Calculated properties

* HfN (Fm-3m), W migration by the vacancy mechanism, on Hf's site, paired with a vacancy of Hf: r²SCAN (remark: not checked against measurements) solute-vacancy binding energy (positive if they attract) 0.17 eV